Ir$_{4}$Fe (space group C2/m), biaxially strained by -3% in the (001) plane by HSE06 → calculated band gap 0.0 eV